formula  case  theory  remark  result
gas-phase reaction In(nacnac)3 → In(nacnac)2 + nacnac  nacnac: N,N'-dimethyl-2,4-pentanediiminato  a collision-limit estimate on r²SCAN-D4//PBE0-D3(BJ)  not checked against measurements  log10 k∞ (s⁻¹), upper bound, 200 °C -12.5; log10 k∞ (s⁻¹), upper bound, 300 °C -6.4; log10 k∞ (s⁻¹), upper bound, 400 °C -2.0
gas-phase reaction NbCl4Br → NbCl4 + Br  -  a collision-limit estimate on ωB97M-V//PBE0-D3(BJ)  not checked against measurements  log10 k∞ (s⁻¹), upper bound, 200 °C -4.1; log10 k∞ (s⁻¹), upper bound, 300 °C -0.4; log10 k∞ (s⁻¹), upper bound, 400 °C 2.1
gas-phase reaction [Sc(OtBu)3]2 → 2 Sc(OtBu)3  -  a collision-limit estimate on ωB97M(2)//PBE0-D3(BJ)  not checked against measurements  log10 k∞ (s⁻¹), upper bound, 200 °C -9.4; log10 k∞ (s⁻¹), upper bound, 300 °C -3.5; log10 k∞ (s⁻¹), upper bound, 400 °C 0.6
the gas-phase reaction GaMe2(NC4H8) → GaMe2 + NC4H8  NC4H8: pyrrolidino  a collision-limit estimate on r²SCAN-D4//PBE0-D3(BJ)  not checked against measurements  log10 k∞ (s⁻¹), upper bound, 200 °C -14.1; log10 k∞ (s⁻¹), upper bound, 300 °C -8.3; log10 k∞ (s⁻¹), upper bound, 400 °C -4.1
gas-phase reaction InMe2Br → InMe2 + Br  -  a collision-limit estimate on CCSD(T)//PBE0-D3(BJ)  not checked against measurements  log10 k∞ (s⁻¹), upper bound, 200 °C -23.9; log10 k∞ (s⁻¹), upper bound, 300 °C -16.8; log10 k∞ (s⁻¹), upper bound, 400 °C -11.8
the gas-phase reaction HfCl3(OPh) → HfCl3 + OPh  -  a collision-limit estimate on ωB97M(2)//PBE0-D3(BJ)  not checked against measurements  log10 k∞ (s⁻¹), upper bound, 200 °C -30.8; log10 k∞ (s⁻¹), upper bound, 300 °C -22.2; log10 k∞ (s⁻¹), upper bound, 400 °C -16.2
gas-phase reaction SiF4 → SiF3 + F  -  a collision-limit estimate on PBE0-D3(BJ)  not checked against measurements  log10 k∞ (s⁻¹), upper bound, 200 °C -54.0; log10 k∞ (s⁻¹), upper bound, 300 °C -41.4; log10 k∞ (s⁻¹), upper bound, 400 °C -32.5
gas-phase reaction Al(tBu)Cl2 → AlCl2 + tBu  -  a collision-limit estimate on r²SCAN-D4//PBE0-D3(BJ)  not checked against measurements  log10 k∞ (s⁻¹), upper bound, 200 °C -9.5; log10 k∞ (s⁻¹), upper bound, 300 °C -4.5; log10 k∞ (s⁻¹), upper bound, 400 °C -1.1
gas-phase reaction SbH2(OSiMe3) → SbH2 + OSiMe3  -  a collision-limit estimate on ωB97M-V//PBE0-D3(BJ)  not checked against measurements  log10 k∞ (s⁻¹), upper bound, 200 °C -18.2; log10 k∞ (s⁻¹), upper bound, 300 °C -11.8; log10 k∞ (s⁻¹), upper bound, 400 °C -7.3
gas-phase reaction ZnCl(NHMe) → ZnCl + NHMe  -  a collision-limit estimate on ωB97M-V//PBE0-D3(BJ)  not checked against measurements  log10 k∞ (s⁻¹), upper bound, 200 °C -15.7; log10 k∞ (s⁻¹), upper bound, 300 °C -9.8; log10 k∞ (s⁻¹), upper bound, 400 °C -5.7
gas-phase reaction GeCl2(NMe3) → GeCl2 + NMe3  -  a collision-limit estimate on PBE0-D3(BJ)  not checked against measurements  log10 k∞ (s⁻¹), upper bound, 200 °C 6.2; log10 k∞ (s⁻¹), upper bound, 300 °C 8.3; log10 k∞ (s⁻¹), upper bound, 400 °C 9.7
gas-phase reaction Pd(Me-amd)2 → Pd(Me-amd) + Me-amd  Me-amd: N,N'-dimethylacetamidinato  a collision-limit estimate on ωB97M-V//PBE0-D3(BJ)  not checked against measurements; unsure, as CCSD(T) disagrees  log10 k∞ (s⁻¹), upper bound, 200 °C -13.5; log10 k∞ (s⁻¹), upper bound, 300 °C -7.3; log10 k∞ (s⁻¹), upper bound, 400 °C -3.0
gas-phase reaction [BH2(NH2)]2 → 2 BH2(NH2)  -  a collision-limit estimate on ωB97M(2)//PBE0-D3(BJ)  not checked against measurements  log10 k∞ (s⁻¹), upper bound, 200 °C 12.0
gas-phase reaction BEtCl2 → BEtCl + Cl  -  a collision-limit estimate on PBE0-D3(BJ)  not checked against measurements  log10 k∞ (s⁻¹), upper bound, 200 °C -38.1; log10 k∞ (s⁻¹), upper bound, 300 °C -28.5; log10 k∞ (s⁻¹), upper bound, 400 °C -21.7
gas-phase reaction Zn(vinyl)2 → Zn(vinyl) + vinyl  -  a collision-limit estimate on ωB97M-V//PBE0-D3(BJ)  not checked against measurements  log10 k∞ (s⁻¹), upper bound, 200 °C -18.9; log10 k∞ (s⁻¹), upper bound, 300 °C -12.3; log10 k∞ (s⁻¹), upper bound, 400 °C -7.7
gas-phase reaction [Zr(OEt)4]2 → 2 Zr(OEt)4  -  a collision-limit estimate on r²SCAN-D4//PBE0-D3(BJ)  not checked against measurements  log10 k∞ (s⁻¹), upper bound, 200 °C 5.5; log10 k∞ (s⁻¹), upper bound, 300 °C 8.3; log10 k∞ (s⁻¹), upper bound, 400 °C 10.2
gas-phase reaction SnH3(OiPr) → SnH3 + OiPr  -  a collision-limit estimate on CCSD(T)//PBE0-D3(BJ)  not checked against measurements  log10 k∞ (s⁻¹), upper bound, 200 °C -18.7; log10 k∞ (s⁻¹), upper bound, 300 °C -12.2; log10 k∞ (s⁻¹), upper bound, 400 °C -7.7
gas-phase reaction CoCp(CO)(PH3) → CoCp(CO) + PH3  -  a collision-limit estimate on ωB97M(2)//PBE0-D3(BJ)  not checked against measurements; far from the other functionals  log10 k∞ (s⁻¹), upper bound, 200 °C -9.6; log10 k∞ (s⁻¹), upper bound, 300 °C -4.7; log10 k∞ (s⁻¹), upper bound, 400 °C -1.2
gas-phase reaction Sn(NEtMe)4 → Sn(NEtMe)3 + NEtMe  -  a collision-limit estimate on ωB97M-V//PBE0-D3(BJ)  not checked against measurements  log10 k∞ (s⁻¹), upper bound, 200 °C -6.3; log10 k∞ (s⁻¹), upper bound, 300 °C -1.6; log10 k∞ (s⁻¹), upper bound, 400 °C 1.7
the gas-phase reaction ReCp(C2Me2)(CO)2 → ReCp(C2Me2)(CO) + CO  C2Me2: 2-butyne  a collision-limit estimate on r²SCAN-D4//PBE0-D3(BJ)  not checked against measurements  log10 k∞ (s⁻¹), upper bound, 200 °C -0.4; log10 k∞ (s⁻¹), upper bound, 300 °C 2.9; log10 k∞ (s⁻¹), upper bound, 400 °C 5.2
the gas-phase reaction SiH3(NMe2) → SiH3 + NMe2  -  a collision-limit estimate on ωB97M(2)//PBE0-D3(BJ)  not checked against measurements  log10 k∞ (s⁻¹), upper bound, 200 °C -23.2; log10 k∞ (s⁻¹), upper bound, 300 °C -16.0; log10 k∞ (s⁻¹), upper bound, 400 °C -10.9
gas-phase reaction TiCp(NMe2)3 → Ti(NMe2)3 + Cp  -  a collision-limit estimate on ωB97M(2)//PBE0-D3(BJ)  not checked against measurements  log10 k∞ (s⁻¹), upper bound, 200 °C -19.3; log10 k∞ (s⁻¹), upper bound, 300 °C -12.3; log10 k∞ (s⁻¹), upper bound, 400 °C -7.5
gas-phase reaction Zr(NEtMe)(OMe)3 → Zr(NEtMe)(OMe)2 + OMe  -  a collision-limit estimate on CCSD(T)//PBE0-D3(BJ)  not checked against measurements  log10 k∞ (s⁻¹), upper bound, 200 °C -32.8; log10 k∞ (s⁻¹), upper bound, 300 °C -23.6; log10 k∞ (s⁻¹), upper bound, 400 °C -17.2
gas-phase reaction Co(dmap)2 → Co(dmap) + dmap  dmap: 1-dimethylamino-2-propoxo  a collision-limit estimate on PBE0-D3(BJ)  not checked against measurements  log10 k∞ (s⁻¹), upper bound, 200 °C -26.6; log10 k∞ (s⁻¹), upper bound, 300 °C -18.0; log10 k∞ (s⁻¹), upper bound, 400 °C -12.0